According to rev-vdW-DF2, WMoS₂Te₂ in P6̄m2, no. 187 has a lowest zone-centre optic mode frequency (negative when imaginary) of 19.12 1/cm.